{"formula": "Cd1 P2 Si1", "sg": "No. 26", "xc": "r²SCAN+rVV10", "remark": "without LO-TO splitting", "ω_max(Γ) [cm⁻¹]": 514}
{"formula": "Ca1 N6", "sg": "No. 15", "xc": "r2SCAN", "remark": "without LO-TO splitting", "ω_max(Γ) [cm⁻¹]": 2281}
{"formula": "HgCdS2", "sg": "C2/c", "xc": "r²SCAN+rVV10", "remark": "without LO-TO splitting", "ω_max(Γ) [cm⁻¹]": 359}
{"formula": "defect chalcopyrite ZnAl2Se4", "xc": "r2SCAN", "remark": "without LO-TO splitting", "ω_max(Γ) [cm⁻¹]": 378}
{"formula": "LuAlF6", "sg": "P42/mcm", "xc": "r2SCAN", "remark": "without LO-TO splitting", "ω_max(Γ) [cm⁻¹]": 681}
{"formula": "Ac2 Cs1 Na1 O4", "sg": "No. 194", "xc": "r2SCAN", "remark": "without LO-TO splitting", "ω_max(Γ) [cm⁻¹]": 413}
{"formula": "Cs1 Pd2 Se3", "sg": "No. 166", "xc": "r²SCAN+rVV10", "remark": "without LO-TO splitting", "ω_max(Γ) [cm⁻¹]": 243}
{"formula": "Ag1 F5 Mg1 Pb1", "sg": "No. 6", "xc": "r2SCAN", "remark": "without LO-TO splitting", "ω_max(Γ) [cm⁻¹]": 498}